α-Al2O3, gallium dopant on an aluminum site adjacent to a missing oxygen atom, spin magnetic moments of 0 and 1 μB in charge states +2 and +1, respectively, metastable in charge state +2 | DD-r2SCAN (remark: one charge is never the lowest (negative U); such values missed their lab check) | reorganization energy in charge state +2, from the optimized geometry of charge state +1: 1.68 eV | HR factor, q = +2, starting at the q = +1 geometry: 38 | effective phonon energy ħΩ in charge state +2, along the +2/+1 configuration coordinate: 38 meV | reorganization energy in charge state +1, from the optimized geometry of charge state +2: 1.65 eV | HR factor, q = +1, starting at the q = +2 geometry: 37 | effective phonon energy ħΩ in charge state +1, along the +2/+1 configuration coordinate: 37 meV
amorphous In-Ga-Zn-O (In:Ga:Zn = 1:2:1), O atom (bonded to 1 In, 2 Ga and 1 Zn; 3.65 Å from the defect) at interstitial H (charge +1; as a hydroxyl; nearest metals Ga at 2.5 Å, Ga at 2.5 Å, Zn at 2.9 Å, In at 3.0 Å and In at 3.9 Å) | HSE06 on r2SCAN geometries (remark: such values missed their lab check; a learned potential made the glass) | oxygen-17 quadrupolar coupling C_Q: -3.16 MHz
heavily P-doped γ-InSe (R3m), [P] = 3.4×10²⁰ cm⁻³ (2% of Se sites), 3D bulk layered phase, charge-neutral ordered dopants, site bonded to 3 In, lower half of its layer along z, undoped r2SCAN+rVV10 cell, 3m dopant site, no spin-orbit | LAK on r2SCAN+rVV10 geometries (remark: the same calculation in HSE06 missed its lab check; another form is close in energy, and other methods may prefer it) | Drude optical mass parallel to c for the rigid valence bands of the undoped host with the same number of holes: 0.219 m_0 | hole optical effective mass perpendicular to c from the rigid bands of the pristine host at equal carrier density: 1.44 m_0
V_O+H near the interface of the Al-doped HfO2/SiO2 stack on Si(001), 0.5 Å into the amorphous SiO2 from interface 2, the first interface of SiO2 with HfO2 | r²SCAN (remark: one site in one model; shallow levels aren't counted; the passivant doesn't stay bonded at the defect; includes a wider rearrangement of the stack) | q(EF = E_VBM), Si: 1 e | defect charge state with the Fermi level at the Si conduction band edge: -1 e